Task: estimate the DFT-HSE06 result for Sc5SiS5(100) surface (space group C2/m, #12) (16.5 Å slab) (remark: doubtful: it includes the strain energy of another functional's geometry).
Answer: E_surf 1.55 J/m2

Task: estimate the GAM result for IrCo4Pt(11-20) surface (space group P-3m1, #164) (7.8 Å slab) (remark: doubtful: it includes the strain energy of another functional's geometry).
Answer: E_surf 2.31 J/m2

Q: What does DFT-PBEsol give for CoPt2(110) surface (space group I4/mmm, #139) (5.7 Å slab)?
A: The E_surf is 2.56 J/m2.

Q: What does DFT-PBEsol give for V5MoMn4(101) surface (space group P4/mmm, #123) (8.5 Å slab)?
A: The E_surf is 3.59 J/m2.